Simulation summary

LAK gives Hf$_{\mathrm{Sc}}$ in rock-salt ScN (3.7% Hf doping) a density of states N(E) averaged over approximately E$_{F}$ ± 0.4 eV of 0.062 states/eV per atom.